At the HSE06 on r²SCAN geometries level, a Ga atom (bonded to 5 O; 3.96 Å from the defect) at an O vacancy (charge 0; the missing O was bonded to 3 Ga; nearest metals Ga at 1.2 Å, Ga at 1.7 Å, Ga at 2.6 Å, Ga at 3.1 Å and Ga at 3.1 Å) in amorphous Ga-Zn mixed oxide with a molar Ga-to-Zn ratio of 5:1 (remark: such values missed their lab check; a learned potential made the glass; includes a lasting rearrangement of the glass) shows a ⁷¹Ga quadrupolar coupling constant C_Q of -19.3 MHz. According to DFT-r2SCAN, a Ga atom (neighbours O at 1.78, 1.84, 1.88 and 1.95 Å; nearest metal Ga at 2.76 Å; 2.45 Å from the defect) at an O vacancy (charge +2; the missing O was bonded to 1 In and 2 Ga; nearest metals Ga at 2.1 Å, Ga at 2.4 Å, In at 2.5 Å, Ga at 3.6 Å and Ga at 3.6 Å) in amorphous In-Ga mixed oxide with a molar In-to-Ga ratio of 1:5 (remark: such values missed their lab check; a learned potential made the glass; includes a lasting rearrangement of the glass) has a ⁷¹Ga quadrupolar coupling constant C_Q of 26.8 MHz and a quadrupolar asymmetry of 0.67.